double perovskite NaBa₂O₆I was studied in HSE06, where its theoretical band gap equals 4.58 eV.